Calculated properties

HSE06 predicts that a neutral beryllium vacancy defect (VBe) (site 2 of 2) in C14 WBe2 (space group P63/mmc) (W-rich case, periodic cell with 36 atoms) (remark: doubtful: it includes the strain energy of another functional's geometry) has a defect formation energy of 2.7 eV. PET-OMat-S (machine-learned potential) gives CuBaAsS4 (space group I-4) an E_form of -0.7 eV/atom. HSEsol predicts that CuAuYSi2 (space group I-4m2) has a computed band gap of 0.0 eV. PBEsol gives a (110)-oriented film of GaAuZr (about 13 Å thick, with aluminum in place of the outermost gallium) an electron work function of 4.0 eV. PET-OMAD-S (machine-learned potential) gives RuS (space group P4/nmm) (remark: doubtful: it includes the strain energy of another functional's geometry) an E_form of -0.4 eV/atom. PBEsol gives a (110)-oriented Au2PtLa8 surface (space group C2/m) (film thickness 10.0 Å) a specific surface energy of 0.9 J/m2. LDA gives an isolated sheet of ScGeTe4 (space group Cmc21) (number of layers: 1) a N(E) within ~0.2 eV of E_F of 0.430 states/eV per atom. HISS gives the (110) surface of Mg5Rh4In (space group P4/mmm) (4.4 Å film) (remark: doubtful: it includes the strain energy of another functional's geometry) a specific surface energy of 1.5 J/m2. PBEsol gives cadmium replacing vanadium (Cd(V)) in cubic V2FeO4 (1 in every 8 substituted) a N(E) within ~0.4 eV of E_F of 0.692 states/eV per atom, a spin polarization near E_F of -91.22 %, a total spin moment per cell of 3 μ_B and a highest spin moment of any atom of 3.198 μ_B. r2SCAN+D3(BJ) gives an isolated sheet of Bi2OS2 (space group C2/m) (number of layers: 1) (remark: doubtful) a directionally averaged hole effective mass (harmonic mean) of 1.142 m0. rMS-RPBEl gives niobium replacing indium (NbIn) in Cu3Au-type InPt3 (1 in every 8 substituted) a N(E) within ~0.4 eV of E_F of 0.580 states/eV per atom. HSEsol gives the (110) surface of WFePt2 (space group P4/mmm) (3.8 Å film) a computed band gap of 0.0 eV. HSEsol predicts that Zn3MgCd4O8 (space group P1) (remark: doubtful: it includes the strain energy of another functional's geometry) has an E_mix (ref. CdZnO2 and CdMgO2, both Cm) of -1.341 meV per atom. PBEsol gives a (010)-oriented MnOF2 surface (space group P21/c) (film thickness 7.4 Å) a N(E) within ~0.2 eV of E_F of 0.224 states/eV per atom, a spin polarization near E_F of 100 % and a highest spin moment of any atom of 3.490 μ_B. LDA predicts that SnGe (space group P-1) has a N(E) within ~0.4 eV of E_F of 0.088 states/eV per atom. HSE06 predicts that a (010)-oriented Sc4SbBi3 surface (space group P2/c) (film thickness 8.3 Å) has a N(E) within ~0.2 eV of E_F of 0.142 states/eV per atom. HSE06 predicts that a (11-20)-oriented Al3RhS6 surface (space group R-3) (film thickness 6.0 Å) has a computed band gap of 1.4 eV. LDA gives a neutral selenium vacancy defect (VSe) (site 2 of 2) in a sheet of Zr3Se4Te2 (cell size N_atoms = 27) a computed largest eigenvalue gap in the neighborhood of the Fermi level of 0.430 eV and a computed E_gap (HOMO-LUMO) of 0.000 eV. r2SCAN+D3(BJ) gives an isolated sheet of ZrHfS2Se2 (space group C2/m) (number of layers: 1) a CBM effective mass of 0.51 m0. r2SCAN predicts that H substituting for O (5-fold site) in BaAl2O4 (space group P6322) (1 in 24) has a substitution energy E_sub of 6.7 eV. r2SCAN+rVV10 predicts that a neutral Ga vacancy (site 1 of 3) in a sheet of InGa3Se4 (32-atom cell) has a computed largest eigenvalue gap in the neighborhood of the Fermi level of 1.526 eV and a computed E_gap (HOMO-LUMO) of 0.000 eV. PET-OMat-S (machine-learned potential) gives InZnCsP2 (space group C2/m) (remark: without LO-TO splitting) a highest phonon wavenumber at q = 0 (without LO–TO splitting) of 315 cm^-1. PBEsol gives a neutral ruthenium vacancy defect (VRu) (14-fold site) in Al4CuRu3 (space group Pmmm) (32-atom host supercell, chemical potentials taken from the elemental phases) a defect formation energy of 1.8 eV. HSE12s gives phosphorus replacing tellurium (PTe) in Sc2SbTe (space group P4/mmm) (1 in every 8 substituted) a N(E) within ~0.4 eV of E_F of 0.342 states/eV per atom. GAM gives CoSeS (space group P213) a N(E) within ~0.4 eV of E_F of 0.783 states/eV per atom. LDA predicts that arsenic replacing selenium (AsSe) (next to 4 Ca) in MgCa2BaSe4 (space group Cmcm) (1 in every 16 substituted) (remark: doubtful: it includes the strain energy of another functional's geometry) has a substitution energy E_sub of 3.0 eV. HSEsol gives a (11-20)-oriented SnPbMgSe3 surface (space group P3m1) (film thickness 8.3 Å) a computed band gap of 1.9 eV. LDA gives a neutral tungsten vacancy defect (VW) in WTi2Si2 (space group P4/mbm) (30-atom host supercell, chemical potentials taken from the elemental phases) (remark: doubtful: it includes the strain energy of another functional's geometry) a defect formation energy of 2.8 eV. PBEsol gives MoNb5Ti2 (space group I4/mmm) a N(E) within ~0.2 eV of E_F of 1.563 states/eV per atom. LDA predicts that a (110)-oriented Ga2AuPtLa surface (space group P4/nmm) (film thickness 8.7 Å) (remark: doubtful: it includes the strain energy of another functional's geometry) has a specific surface energy of 1.3 J/m2. vdW-DF-C09 gives La6C2N (space group C2/m) (remark: doubtful: it includes the strain energy of another functional's geometry) an E_form of -0.5 eV/atom. rev-vdW-DF2 gives InAlRhIrFe2Hf2 (space group I212121) a N(E) within ~0.4 eV of E_F of 0.352 states/eV per atom.